Simulation summary

Mn3Ga4 (R-3m), neutral Ga vacancy (11-fold site), 28-atom cell, Ga-rich / GGA-PBEsol / energy of formation: 2.15 eV